When amorphous Ga–Sn mixed oxide, Ga:Sn = 1:1 in at.% is calculated with DD-RSH-CAM (Thomas-Fermi range) (remark: a learned potential made the glass; this method's gaps are too wide, to judge by measurements; larger cells give narrower gaps), the calculated band gap counting localised tail states as part of the bands is 4.38 eV.